1. ordered Hf0.5Zr0.5O2 (#7), Sr_Hf-Y_Hf complex, an ordered alloy, in its lowest form at each charge: HSE (remark: the pair may not be bound; not checked against measurements) lowest principal value of the elastic dipole (positive if it expands the crystal) (charge -3, Fermi level at the valence band top) 21.4 eV, middle principal value of the elastic dipole (positive if it expands the crystal) (charge -3, Fermi level at the valence band top) 37.1 eV, highest principal value of the elastic dipole (positive if it expands the crystal) (charge -3, Fermi level at the valence band top) 39.3 eV
2. α-quartz SiO2 (#154), N_O-S_O complex, in its lowest form at each charge: HSE (remark: not checked against measurements) lowest principal value of the elastic dipole (positive if it expands the crystal) (charge -1, Fermi level at the valence band top) 2.0 eV, middle principal value of the elastic dipole (positive if it expands the crystal) (charge -1, Fermi level at the valence band top) 3.1 eV, highest principal value of the elastic dipole (positive if it expands the crystal) (charge -1, Fermi level at the valence band top) 9.2 eV
3. diamond (C), Ge_C-C_i complex, in its lowest form at each charge: HSE lowest principal value of the elastic dipole (positive if it expands the crystal) (charge +1, Fermi level at the valence band top) 42.1 eV, middle principal value of the elastic dipole (positive if it expands the crystal) (charge +1, Fermi level at the valence band top) 53.8 eV, highest principal value of the elastic dipole (positive if it expands the crystal) (charge +1, Fermi level at the valence band top) 88.6 eV
4. 4H-SiC, Ga_Si-F_i complex, in its lowest form at each charge: r²SCAN (remark: the pair may not be bound; not checked against measurements) lowest principal value of the elastic dipole (positive if it expands the crystal) (charge -2, Fermi level at the valence band top) 15.6 eV, middle principal value of the elastic dipole (positive if it expands the crystal) (charge -2, Fermi level at the valence band top) 17.2 eV, highest principal value of the elastic dipole (positive if it expands the crystal) (charge -2, Fermi level at the valence band top) 24.7 eV
5. ZrSiO4 (#141), Al_Si-F_O complex, in its lowest form at each charge: DD-r2SCAN (remark: not checked against measurements) lowest principal value of the elastic dipole (positive if it expands the crystal) (charge 0) 2.1 eV, middle principal value of the elastic dipole (positive if it expands the crystal) (charge 0) 6.4 eV, highest principal value of the elastic dipole (positive if it expands the crystal) (charge 0) 11.9 eV
6. wurtzite ZnO (P63mc), S on O's site next to interstitial Zn, in its lowest form at each charge: HSE (remark: not checked against measurements) lowest principal value of the elastic dipole (positive if it expands the crystal) (charge +2, Fermi level at the valence band top) 22.6 eV, middle principal value of the elastic dipole (positive if it expands the crystal) (charge +2, Fermi level at the valence band top) 24.9 eV, highest principal value of the elastic dipole (positive if it expands the crystal) (charge +2, Fermi level at the valence band top) 25.4 eV
7. zinc-blende GaAs (F-43m), C on As's site next to S on As's site, in its lowest form at each charge: DD-r2SCAN lowest principal value of the elastic dipole (positive if it expands the crystal) (charge 0) -14.5 eV, middle principal value of the elastic dipole (positive if it expands the crystal) (charge 0) -14.4 eV, highest principal value of the elastic dipole (positive if it expands the crystal) (charge 0) -12.5 eV
8. alpha-Al2O3 (R-3c), Ga on Al's site next to Hf on Al's site, in its lowest form at each charge: HSE (remark: not checked against measurements) lowest principal value of the elastic dipole (positive if it expands the crystal) (charge -1, Fermi level at the valence band top) 23.5 eV, middle principal value of the elastic dipole (positive if it expands the crystal) (charge -1, Fermi level at the valence band top) 41.4 eV, highest principal value of the elastic dipole (positive if it expands the crystal) (charge -1, Fermi level at the valence band top) 41.4 eV
9. cubic BAs, N_i, in the lowest form on its migration path: r²SCAN (remark: not checked against measurements) lowest principal value of the elastic dipole (positive if it expands the crystal) (charge +1, Fermi level at the valence band top) 2.5 eV, middle principal value of the elastic dipole (positive if it expands the crystal) (charge +1, Fermi level at the valence band top) 8.3 eV, highest principal value of the elastic dipole (positive if it expands the crystal) (charge +1, Fermi level at the valence band top) 23.7 eV
10. rutile SnO2, Bi_Sn, in its lowest form at each charge: DD-r2SCAN (remark: the supercell may bias an open shell's anisotropy; not checked against measurements) lowest principal value of the elastic dipole (positive if it expands the crystal) (charge 0) 10.4 eV, middle principal value of the elastic dipole (positive if it expands the crystal) (charge 0) 12.6 eV, highest principal value of the elastic dipole (positive if it expands the crystal) (charge 0) 16.0 eV
11. monoclinic HfO2, Ba_Hf-W_Hf complex, in its lowest form at each charge: DD-r2SCAN (remark: the supercell may bias an open shell's anisotropy; not checked against measurements) lowest principal value of the elastic dipole (positive if it expands the crystal) (charge -2, Fermi level at the valence band top) 20.6 eV, middle principal value of the elastic dipole (positive if it expands the crystal) (charge -2, Fermi level at the valence band top) 24.9 eV, highest principal value of the elastic dipole (positive if it expands the crystal) (charge -2, Fermi level at the valence band top) 37.0 eV
12. cubic Y2O3 (Ia-3), interstitial vanadium (V, which isn't a vacancy), in the lowest form on its migration path: r²SCAN (remark: the supercell may bias an open shell's anisotropy; not checked against measurements) lowest principal value of the elastic dipole (positive if it expands the crystal) (charge +2, Fermi level at the valence band top) 4.8 eV, middle principal value of the elastic dipole (positive if it expands the crystal) (charge +2, Fermi level at the valence band top) 4.8 eV, highest principal value of the elastic dipole (positive if it expands the crystal) (charge +2, Fermi level at the valence band top) 11.7 eV
13. AlN, Ge_Al-Hf_Al complex, in its lowest form at each charge: r²SCAN (remark: not checked against measurements) lowest principal value of the elastic dipole (positive if it expands the crystal) (charge -1, Fermi level at the valence band top) 12.1 eV, middle principal value of the elastic dipole (positive if it expands the crystal) (charge -1, Fermi level at the valence band top) 23.5 eV, highest principal value of the elastic dipole (positive if it expands the crystal) (charge -1, Fermi level at the valence band top) 26.5 eV
14. cubic Sc2O3, Al_Sc-H_i complex, in its lowest form at each charge: DD-r2SCAN (remark: not checked against measurements) lowest principal value of the elastic dipole (positive if it expands the crystal) (charge +1, Fermi level at the valence band top) -9.6 eV, middle principal value of the elastic dipole (positive if it expands the crystal) (charge +1, Fermi level at the valence band top) -7.6 eV, highest principal value of the elastic dipole (positive if it expands the crystal) (charge +1, Fermi level at the valence band top) -4.3 eV
15. A-type La2O3, Ca_La-Vac_La complex, in the lowest form on its migration path: r²SCAN (remark: the pair may not be bound; a rival form or path lies close; not checked against measurements) lowest principal value of the elastic dipole (positive if it expands the crystal) (charge -4, Fermi level at the valence band top) 0.9 eV, middle principal value of the elastic dipole (positive if it expands the crystal) (charge -4, Fermi level at the valence band top) 11.8 eV, highest principal value of the elastic dipole (positive if it expands the crystal) (charge -4, Fermi level at the valence band top) 12.3 eV
16. β-Ga2O3, Be_Ga-Zr_Ga complex, in its lowest form at each charge: DD-r2SCAN (remark: the supercell may bias an open shell's anisotropy; not checked against measurements) lowest principal value of the elastic dipole (positive if it expands the crystal) (charge +1, Fermi level at the valence band top) 1.4 eV, middle principal value of the elastic dipole (positive if it expands the crystal) (charge +1, Fermi level at the valence band top) 2.1 eV, highest principal value of the elastic dipole (positive if it expands the crystal) (charge +1, Fermi level at the valence band top) 5.9 eV
17. cubic In2O3, Zn_In-Zr_In complex, in its lowest form at each charge: HSEsol (remark: the pair may not be bound; the supercell may bias an open shell's anisotropy; not checked against measurements) lowest principal value of the elastic dipole (positive if it expands the crystal) (charge +2, Fermi level at the valence band top) -4.4 eV, middle principal value of the elastic dipole (positive if it expands the crystal) (charge +2, Fermi level at the valence band top) -2.8 eV, highest principal value of the elastic dipole (positive if it expands the crystal) (charge +2, Fermi level at the valence band top) 2.1 eV
18. zinc-blende ZnS (#216), Cu_Zn-Vac_Zn complex, in the lowest form on its migration path: HSE (remark: not checked against measurements) lowest principal value of the elastic dipole (positive if it expands the crystal) (charge -2, Fermi level at the valence band top) -5.4 eV, middle principal value of the elastic dipole (positive if it expands the crystal) (charge -2, Fermi level at the valence band top) -3.2 eV, highest principal value of the elastic dipole (positive if it expands the crystal) (charge -2, Fermi level at the valence band top) -3.0 eV
19. rhombohedral LaAlO3 (R-3c), interstitial S, in the lowest form on its migration path: HSE (remark: rough, as the host's stress is far from linear; a rival form or path lies close; not checked against measurements) lowest principal value of the elastic dipole (positive if it expands the crystal) (charge +2, Fermi level at the valence band top) 20.2 eV, middle principal value of the elastic dipole (positive if it expands the crystal) (charge +2, Fermi level at the valence band top) 23.0 eV, highest principal value of the elastic dipole (positive if it expands the crystal) (charge +2, Fermi level at the valence band top) 39.2 eV
20. alpha-quartz GeO2, Zr_i, in the lowest form on its migration path: GGA-PBEsol (remark: not checked against measurements) lowest principal value of the elastic dipole (positive if it expands the crystal) (charge +2, Fermi level at the valence band top) 1.9 eV, middle principal value of the elastic dipole (positive if it expands the crystal) (charge +2, Fermi level at the valence band top) 4.2 eV, highest principal value of the elastic dipole (positive if it expands the crystal) (charge +2, Fermi level at the valence band top) 10.7 eV
21. Si, Pt_Si-Se_Si complex, in its lowest form at each charge: HSE (remark: the spin is unsure) lowest principal value of the elastic dipole (positive if it expands the crystal) (charge 0) -9.5 eV, middle principal value of the elastic dipole (positive if it expands the crystal) (charge 0) 5.8 eV, highest principal value of the elastic dipole (positive if it expands the crystal) (charge 0) 7.1 eV
22. CuAu-type In0.5Ga0.5As, Be_Ga-Te_As complex, an ordered alloy, in its lowest form at each charge: HSE (remark: not checked against measurements) lowest principal value of the elastic dipole (positive if it expands the crystal) (charge 0) -1.4 eV, middle principal value of the elastic dipole (positive if it expands the crystal) (charge 0) -0.4 eV, highest principal value of the elastic dipole (positive if it expands the crystal) (charge 0) 0.4 eV
23. monoclinic ZrO2 (#14), Ga_Zr-Ta_Zr complex, in its lowest form at each charge: r²SCAN (remark: the supercell may bias an open shell's anisotropy; not checked against measurements) lowest principal value of the elastic dipole (positive if it expands the crystal) (charge -1, Fermi level at the valence band top) -18.1 eV, middle principal value of the elastic dipole (positive if it expands the crystal) (charge -1, Fermi level at the valence band top) -2.8 eV, highest principal value of the elastic dipole (positive if it expands the crystal) (charge -1, Fermi level at the valence band top) -1.6 eV
24. wurtzite GaN (P63mc), O on N's site next to Sn on Ga's site, in its lowest form at each charge: DD-r2SCAN (remark: the pair may not be bound; not checked against measurements) lowest principal value of the elastic dipole (positive if it expands the crystal) (charge +2, Fermi level at the valence band top) 5.9 eV, middle principal value of the elastic dipole (positive if it expands the crystal) (charge +2, Fermi level at the valence band top) 12.5 eV, highest principal value of the elastic dipole (positive if it expands the crystal) (charge +2, Fermi level at the valence band top) 13.0 eV
25. MgO, B_Mg-Sc_Mg complex, in its lowest form at each charge: DD-r2SCAN (remark: the supercell may bias an open shell's anisotropy; not checked against measurements) lowest principal value of the elastic dipole (positive if it expands the crystal) (charge +1, Fermi level at the valence band top) 3.1 eV, middle principal value of the elastic dipole (positive if it expands the crystal) (charge +1, Fermi level at the valence band top) 3.7 eV, highest principal value of the elastic dipole (positive if it expands the crystal) (charge +1, Fermi level at the valence band top) 12.2 eV
26. TiN, Mn_Ti-Vac_Ti complex, in the lowest form on its migration path: r²SCAN (remark: a rival form or path lies close; not checked against measurements) lowest principal value of the elastic dipole (positive if it expands the crystal) -6.0 eV, middle principal value of the elastic dipole (positive if it expands the crystal) -3.1 eV, highest principal value of the elastic dipole (positive if it expands the crystal) -3.1 eV